With DFT-HSE06, we obtain for a neutral silver-on-palladium antisite in Sr5Pd2Ag (#69) (cell size N_atoms = 32) an electronic DOS in a window of about ±0.4 eV centered on the Fermi energy of 0.523 states/eV per atom.

With DFT-r2SCAN, we obtain for a substitutional beryllium impurity at the nickel site in B20 NiSi (#198) (site fraction 1/16) an electronic DOS in a window of about ±0.4 eV centered on the Fermi energy of 0.364 states/eV per atom.

Calculations on WH (P-3m1) with MS0 yield an electronic DOS in a window of about ±0.4 eV centered on the Fermi energy of 0.359 states/eV per atom.

With rSCAN, we obtain for a neutral tantalum-on-ruthenium antisite in TaMn4Ru (#216) (cell size N_atoms = 24) (remark: doubtful: the average over energy may be far from the value at the Fermi level itself, and can even change the other way) an electronic DOS in a window of about ±0.4 eV centered on the Fermi energy of 1.149 states/eV per atom.

Calculations on a substitutional copper impurity at the rhodium site in TaRh2Zn (#139) (site fraction 1/16) with DFT (LDA) yield an electronic DOS in a window of about ±0.4 eV centered on the Fermi energy of 0.399 states/eV per atom.

Calculations on Au substituting for Cu in Ba2Sr2Cu (P4/mmm) (25% Au) with v2-sregTM yield an electronic DOS in a window of about ±0.4 eV centered on the Fermi energy of 1.148 states/eV per atom.

With GAM, we obtain for neutral interstitial carbon in Ru2CoAl3 (#129) (cell size N_atoms = 24) an electronic DOS in a window of about ±0.4 eV centered on the Fermi energy of 0.482 states/eV per atom.

Calculations on Ti substituting for Sc in Sc3RuGa3Ge2 (P31m) (1 in 9) with optB88-vdW yield an electronic DOS in a window of about ±0.4 eV centered on the Fermi energy of 0.347 states/eV per atom.

Calculations on Nb substituting for V in Ta5VSn2 (P-4m2) (1 in 4) with HSE12s yield an electronic DOS in a window of about ±0.4 eV centered on the Fermi energy of 0.796 states/eV per atom.

Calculations on a substitutional palladium impurity at the iridium site in Ir2Co3 (#139) (site fraction 1/10) with DFT-r2SCAN yield an electronic DOS in a window of about ±0.4 eV centered on the Fermi energy of 1.083 states/eV per atom, a spin polarisation near the Fermi level of -40.46 %, a net magnetic moment of the simulation cell (spin only) of 32.17 μB and a highest spin magnetic moment among all atomic sites of 2.074 μB.

With TM, we obtain for Zn substituting for Ga in VCrFeGa (F-43m) (1 in 8) (remark: doubtful) an electronic DOS in a window of about ±0.4 eV centered on the Fermi energy of 0.641 states/eV per atom, a spin polarisation near the Fermi level of -80.73 %, a net magnetic moment of the simulation cell (spin only) of 16.94 μB and a highest spin magnetic moment among all atomic sites of 2.050 μB.

Calculations on a substitutional tungsten impurity at the zirconium site in ScZr3O (#166) (site fraction 1/21) with DFT-PBEsol yield an electronic DOS in a window of about ±0.4 eV centered on the Fermi energy of 0.977 states/eV per atom.

With HSEsol, we obtain for a substitutional iron impurity at the copper site (site 2 of 2) in Y2Cu2Te (#187) (site fraction 1/12) an electronic DOS in a window of about ±0.4 eV centered on the Fermi energy of 0.508 states/eV per atom, a spin polarisation near the Fermi level of -2.52 %, a net magnetic moment of the simulation cell (spin only) of 0.476 μB and a highest spin magnetic moment among all atomic sites of 2.898 μB.

With BEEF-vdW, we obtain for a substitutional silicon impurity at the antimony site in Mn2Ni9Sb (#123) (site fraction 1/4) an electronic DOS in a window of about ±0.4 eV centered on the Fermi energy of 0.906 states/eV per atom, a spin polarisation near the Fermi level of 0.48 %, a net magnetic moment of the simulation cell (spin only) of 39.59 μB and a highest spin magnetic moment among all atomic sites of 3.271 μB.

Calculations on CoNi2AgAl4 (#123) with DFT-PBEsol yield an electronic DOS in a window of about ±0.4 eV centered on the Fermi energy of 0.468 states/eV per atom, a spin polarisation near the Fermi level of -7.00 % and a highest spin magnetic moment among all atomic sites of 0.384 μB.

With r2SCAN+rVV10, we obtain for a substitutional gallium impurity at the gold site in Mg2Pd9Au (#123) (site fraction 1/4) an electronic DOS in a window of about ±0.4 eV centered on the Fermi energy of 0.788 states/eV per atom.

With HSE06+D3(BJ), we obtain for a substitutional iodine impurity at the tellurium site (site 1 of 3) in HfTe3 (#11) (site fraction 1/24) an electronic DOS in a window of about ±0.4 eV centered on the Fermi energy of 0.221 states/eV per atom.

Calculations on Ga substituting for Zn (site 3 of 3) in CaZn11 (I41/amd) (1 in 22) with DFT-PBEsol yield an electronic DOS in a window of about ±0.4 eV centered on the Fermi energy of 0.211 states/eV per atom.

Calculations on a neutral B interstitial in Co2Ge (P4/nmm) (24-atom cell) with WC yield an electronic DOS in a window of about ±0.4 eV centered on the Fermi energy of 1.053 states/eV per atom, a spin polarisation near the Fermi level of -33.73 %, a net magnetic moment of the simulation cell (spin only) of 10.17 μB and a highest spin magnetic moment among all atomic sites of 1.226 μB.

With DFT-r2SCAN, we obtain for a neutral Ni vacancy in ZrNiInSe3 (Cmcm) (36-atom cell) an electronic DOS in a window of about ±0.4 eV centered on the Fermi energy of 0.514 states/eV per atom.

With DFT-r2SCAN, we obtain for a neutral O interstitial in LaAu2Ge2 (P4/nmm) (40-atom cell) an electronic DOS in a window of about ±0.4 eV centered on the Fermi energy of 0.325 states/eV per atom.

With optB88-vdW, we obtain for Hf6CoGa2 (#189) an electronic DOS in a window of about ±0.4 eV centered on the Fermi energy of 0.993 states/eV per atom.

With MS-PBEl, we obtain for L21 Co2MnGa an electronic DOS in a window of about ±0.4 eV centered on the Fermi energy of 0.702 states/eV per atom, a spin polarisation near the Fermi level of 37.70 % and a highest spin magnetic moment among all atomic sites of 2.800 μB. In experiments on Co2MnGa (Fm-3m), the ordered moment is 3 μB (L21, for Mn).

Calculations on full-Heusler MnCo2Al with DFT (LDA) yield an electronic DOS in a window of about ±0.4 eV centered on the Fermi energy of 0.762 states/eV per atom, a spin polarisation near the Fermi level of 71.25 % and a highest spin magnetic moment among all atomic sites of 2.517 μB.

With DFT-HSE06, we obtain for Bi substituting for Ge in Cu2ZnGeS2Te2 (Fmm2) (1 in 4) an electronic DOS in a window of about ±0.4 eV centered on the Fermi energy of 0.189 states/eV per atom.

With r2SCAN+rVV10+SOC, we obtain for Sc8SnSb5 (#82) an electronic DOS in a window of about ±0.4 eV centered on the Fermi energy of 0.921 states/eV per atom.

With SCAN+rVV10, we obtain for TaV2Pt (Ama2) an electronic DOS in a window of about ±0.4 eV centered on the Fermi energy of 1.077 states/eV per atom.

With HSE03, we obtain for a substitutional tantalum impurity at the hafnium site in Hf2Ge (#140) (site fraction 1/16) an electronic DOS in a window of about ±0.4 eV centered on the Fermi energy of 0.318 states/eV per atom.

With DFT-r2SCAN, we obtain for a neutral silver-on-magnesium antisite in MgAg3Ga3 (#148) (cell size N_atoms = 28) an electronic DOS in a window of about ±0.4 eV centered on the Fermi energy of 0.234 states/eV per atom.

With MS-B86bl, we obtain for a neutral silicon vacancy (site 2 of 2) in ordered Sn0.6Si0.4 (#74) (cell size N_atoms = 30) an electronic DOS in a window of about ±0.4 eV centered on the Fermi energy of 0.270 states/eV per atom.

With DFT-PBEsol, we obtain for Au4SnGeSb2 (Imma) an electronic DOS in a window of about ±0.4 eV centered on the Fermi energy of 0.422 states/eV per atom.

With DFT-r2SCAN, we obtain for a substitutional gold impurity at the platinum site in skutterudite SrPt4Ge12 (with 12.5% gold) an electronic DOS in a window of about ±0.4 eV centered on the Fermi energy of 0.463 states/eV per atom.